hexagonal C3MoNbW [P-6m2], ordered, space group P-6m2, 0% unlike pairs by PBE → theoretical bandgap energy 0.00 eV
O2-lithium cobalt oxide by HSE06 → theoretical bandgap energy 4.21 eV
orthorhombic TaW2 [Fmmm], under biaxial strain of -2.4% in the (001) plane by PBE → theoretical bandgap energy 0.00 eV
orthorhombic Co5Ir [Amm2] by r²SCAN+rVV10 → theoretical bandgap energy 0.00 eV